First-principles data

a-In–Ga–Zn–O with cation ratio In:Ga:Zn = 1:4:1, Ga atom (bonded to 4 O; 3.33 Å from the defect) at an O vacancy (charge 0; the missing O was bonded to 3 Ga; nearest metals Ga at 1.4 Å, Ga at 1.7 Å, Ga at 2.0 Å, Ga at 3.3 Å and Ga at 3.7 Å) / DFT-r2SCAN (remark: such values missed their lab check; a learned potential made the glass; includes a lasting rearrangement of the glass) / quadrupole coupling C_Q of ⁷¹Ga -16.9 MHz / field-gradient asymmetry η 0.37